DFT results

Formula  Space group  Method  Shear modulus [GPa]  Young's modulus [GPa]  Poisson ratio  Density [g/cm³]  Hydrostatic bulk modulus [GPa]  Universal anisotropy index
Ba2Sr2Bi2O  I4/mmm  r²SCAN+rVV10  26.0  64.1  0.23  6.22  40.1  0.38
MgBeTe2  I-42d  r²SCAN+rVV10  22.8  59.2  0.30  4.37  48.2  0.66
hexagonal NiPZr  #187  DFT (r2SCAN)  103  260  0.26  6.80  180  0.12
La3Mg  P4/mmm  DFT (r2SCAN)  16.0  39.9  0.25  5.34  26.5  3.0
rhombohedral Al2Au4YZn  #166  DFT (r2SCAN)  34.0  92.7  0.36  11.4  108  1.6
La2RhPdP2  P-6m2  DFT (r2SCAN)  42.0  112  0.34  7.27  113  0.33
Y(SeO4)F  C2/m  DFT (r2SCAN)  30.5  80.6  0.32  4.04  73.8  2.6
monoclinic C3S2SeY6  #12  DFT (r2SCAN)  77.6  188  0.21  5.07  108  0.11